DFT results

Formula; Symmetry; System; Theory; Remark; Result
TaNbMoRh; F-43m; -; MACE-MPA-0 (machine-learned potential); -; volume 16.5 Å³/atom
AuLaAs; P3m1, trigonal; -; DFT-PBEsol; -; "elastic constant C13 70.08 GPa; elastic constant C33 88.40 GPa; elastic constant C44 51.89 GPa; direction-averaged ω_p 3.479 eV; basal-plane Drude plasma energy ħω_p 3.325 eV; c-axis unscreened plasma energy 3.770 eV"
A15 IrV₃; -; (111) plane strained biaxially by +1.2%; DFT-r2SCAN; without LO-TO splitting; highest optical phonon frequency at Γ 337 cm⁻¹
Ni₂PtPd; P4/mmm, tetragonal; -; DFT-HSE06; -; "elastic constant C13 153.0 GPa; elastic constant C33 231.9 GPa; elastic constant C44 128.3 GPa; largest atomic spin magnetic moment 1.302 μ_B; Poisson's ratio from the Hill-averaged bulk and shear moduli 0.359; polycrystalline longitudinal sound velocity 4.390 km/s"
ScNb2Si; P4/mmm; -; DFT-PBEsol; without LO-TO splitting; highest optical phonon frequency at Γ 345 cm⁻¹
AgLaSe₂; P2/m, monoclinic; -; LAK; -; calculated direct gap E_g,dir 2.490 eV
TaPt4; I4/m; -; DFT-r2SCAN; -; min. optical phonon freq. at Γ (imag. as negative) 95.03 cm⁻¹
LaYAl2In2; P-3m1; -; WC; -; electronic DOS in a window of about ±0.2 eV centered on the Fermi energy 0.509 states/eV per atom
Hg5S4Se; I4/mmm; -; PET-OMAD-S (machine-learned potential); without LO-TO splitting; highest optical phonon frequency at Γ 252 cm⁻¹
MoTa₄; C2/m, monoclinic; -; EAM (force field); -; bulk modulus 207 GPa
CdMg₃Ba₂Sb₄; C222, orthorhombic; -; DFT-PBEsol; -; "isotropic shear modulus μ (Hill approximation) 17.72 GPa; VRH Young's modulus 45.97 GPa; highest Gamma-point phonon wavenumber of the calculated cell 281.4 cm⁻¹; mixing enthalpy with respect to I4/mmm BaMg₂Sb₂ and I4/mmm BaCd₂Sb₂ -5.656 meV per atom; Poisson's ratio from the Hill-averaged bulk and shear moduli 0.297; polycrystalline longitudinal sound velocity 3.403 km/s"
PbZr₃Ba₄O₁₂; Im3̄m, cubic; -; DFT-HSE06; -; calculated bandgap energy 3.98 eV
TiZrNSe; P6̄m2, hexagonal; -; DFT-r2SCAN; -; "mass density 6.611 g/cc; average nearest-neighbor distance 2.332 Å; cell length a 3.372 Å; cell parameter along the c axis 11.84 Å; average distance from the N site to its 6 nearest neighbors 2.222 Å"
potassium fluoroselenite (KSeO₂F); P2₁/m, monoclinic; uniaxial strain ε = +0.8% along [100]; DFT-PBEsol; -; min. optical phonon freq. at Γ (imag. as negative) 45.88 cm⁻¹
SnMgCuAgTe₄; I4̄, tetragonal; uniaxial strain ε = +2% along [001]; DFT-r2SCAN; without LO-TO splitting; highest optical phonon frequency at Γ 256 cm⁻¹
SnPt₃Ca₂; R3̄m, rhombohedral; -; HISS+SOC; -; electronic DOS in a window of about ±0.2 eV centered on the Fermi energy 0.319 states/eV per atom
Sc₂HgSeTe₃; P1, triclinic; -; PET-OMat-S (machine-learned potential); -; bulk modulus 16 GPa
RhNi2AgAl4; P4/mmm; -; DFT-PBEsol; -; ρ(300 K) 12.6 μΩ·cm
PtTa₃N; Pm3̄m, cubic; -; SevenNet-0 (machine-learned potential); without LO-TO splitting; highest optical phonon frequency at Γ 330 cm⁻¹
MoNb₄N₅; Amm2, orthorhombic; -; DFT-r2SCAN; -; electronic DOS in a window of about ±0.2 eV centered on the Fermi energy 0.273 states/eV per atom
Li₂SOH₂; Pmn2₁, orthorhombic; -; r2SCAN+rVV10; -; volume 10.8 Å³/atom
CuHg2AlSe4; I-4; on the lattice of CuHg2AlS4; GW (G0W0 from HSE06); -; calculated bandgap energy 1.20 eV
Cu₄CaP₂; R3̄m, rhombohedral; -; DFT-HSE06; -; volume 15.1 Å³/atom
CdSc2SiN4; I-42m; at 10 GPa; DFT (LDA); -; volume 12.1 Å³/atom